Within r2SCAN+rVV10, the reaction Si-O-H* + Sn(NMe2)4 → Si-O-Sn(NMe2)3* + HNMe2 (next cycle's ligand exchange; following O-H* + SiCl4 → O-SiCl3* + HCl and then O-SiCl3* + H2O → O-SiCl2(OH)* + HCl and then O-SiCl2(OH)* + H2O → O-SiCl(OH)2* + HCl and then O-SiCl(OH)2* + H2O → O-Si(OH)3* + HCl; the grafted Si is bonded to one O of the surface) on α-cristobalite SiO2(101) with a single-silanol surface concentration of 4.9 × 10¹⁴ cm⁻² (1.63 nm² cell) (remark: charges from the smooth valence density) is found to have a Bader partial charge q of the O reaction center in the transition state of -1.50 e, a Bader partial charge q of the H reaction center in the transition state of 0.60 e, a Bader partial charge q of the Sn reaction center in the transition state of 2.11 e and a Bader partial charge q of the N reaction center in the transition state of -1.25 e. A Hf atom (bonded to 6 O at 2.04 to 2.17 Å; 2.1 Å from the defect's centre; 1.6 Å into the monoclinic HfO2 from the interface) at an O vacancy (charge +2; 3.4 Å into the monoclinic HfO2 from the interface) in a stack of monoclinic HfO2(001) on amorphous SiO2 was studied in r2SCAN ΔSCF on HSE06 geometries (remark: atoms' shifts narrowly missed their lab check; one small model of the interface; atoms move off their sites; the defect has rebonded away from its first site; the frozen core made Hf's shifts 21% too large in test molecules), where its Hf 4f core-level shift (CLS) referenced to the mean binding energy within the m-HfO2 in the absence of the defect equals 1.00 eV. Within HSE06 ΔSCF on r2SCAN geometries, Al on Zr's site next to Ti on Hf's site in HfZrO4 (Pc) (polar orthorhombic phase, Hf and Zr in alternate (001) planes, charge -1, atom: O with 1 Ti at 1.89 Å, 1 Zr at 2.06 Å and 1 Hf at 2.17 Å, 1.9 Å from the defect) (remark: such values missed their lab check) is found to have a ΔEB(O 1s) relative to the same site in the perfect lattice of -0.75 eV and a ΔEB(O 1s) relative to the perfect-crystal O site average of -0.52 eV. Within r2SCAN, an O atom (bonded to 1 In, 1 Ga and 2 Zn; 3.49 Å from the defect) at an O vacancy (charge 0; the missing O was bonded to 2 Ga; nearest metals Ga at 1.7 Å, Ga at 1.7 Å, Zn at 2.7 Å, Ga at 2.9 Å and Zn at 3.1 Å) in amorphous InGaZnO_x (In/Ga/Zn molar ratio 1/4/1) (remark: such values missed their lab check; a learned potential made the glass) is found to have a ¹⁷O C_Q of -2.07 MHz and an electric field gradient asymmetry parameter of 0.72.